First-principles data

Calculations on Ga on Zn's site next to Zn on Ga's site in InGaZnO4 [P2/m] (Ga and Zn ordered in rows, charge +1, spin 1/2, about C1 symmetry, nucleus: In with 6 O at 2.15 to 2.21 Å, 4.68 Å from the atom with the most spin) with DD-PBE0 on HSE06 geometries (remark: the isotropic part lacks core polarization) yield an isotropic ¹¹⁵In hyperfine coupling a of -12.5 MHz and an axial ¹¹⁵In hyperfine coupling b (A∥ = a + 2b) of 0.41 MHz. Calculations on a C atom (bonded to H and 3 F) of intact adsorbed CHF3 on hydroxylated (-111) face of monoclinic-phase HfO2 bearing 2.3 terminal and 2.3 bridging OH groups per square nanometer (coverage 0.76 × 10¹⁴ cm⁻²) with HSE06 ΔSCF on r²SCAN+rVV10 geometries (remark: not checked against measurements; less sure, as electrons probably drifted into a level that the hole pulls down) yield a core-level C 1s binding-energy shift (relative to C bonded to H and 3 F in gaseous CHF3) of -1.35 eV.